Simulation summary

* Ni3Si (Pm-3m), interstitial C next to a vacancy of Ni: RPBE + defect scattering theory (remark: not checked against measurements; may not be converged with the cell's size) residual resistivity increase per at.% of defects, dilute limit 57.9 μΩ cm per at.%
* ZrAl (Cmcm, orthorhombic), complex of oxygen in an interstitial position and a zirconium vacancy: LAK + defect scattering theory (remark: not checked against measurements; only metastable, as the same atoms are lower as a pair) Δρ0,avg/c in the dilute limit 52.4 μΩ cm per at.%